First-principles data

Formula  Case  Functional  Remark  Centroid of the O K-edge absorption (over 528 to 548 eV, with 1 eV broadening, calibrated to ZnO's measured peak, mean over the 11 sites where it's bonded to 4 In) [eV]  Centroid of the O K-edge absorption (over 528 to 548 eV, with 1 eV broadening, calibrated to ZnO's measured peak, mean over the 8 sites where it's bonded to 1 In and 2 Ga) [eV]
amorphous In-Ga-O with In:Ga = 3:1  random O atom, no defects introduced  LAK with a full core hole on r2SCAN geometries  such values missed their lab check; a learned potential made the glass  538.24  538.60